We ran DFT (r2SCAN) on hexagonal nickel monoxide (NiO) in No. 194 and found that its magnetic moment per atom is 0.00 μB/atom.